DFT results

r2SCAN+rVV10 run on C2I2F4 (space group P21/c) finished: ΔHf = -1.0 eV/atom
DFT-r2SCAN run on Ba5Y (space group P4/mmm, no. 123) finished: ΔHf = 0.1 eV/atom
DFT-r2SCAN run on HoTm2YN4 (space group P2/m, no. 10) finished: ΔHf = -2.1 eV/atom
r2SCAN+U run on RbCe2Br7 (space group Cmmm, no. 65) finished: ΔHf = -2.2 eV/atom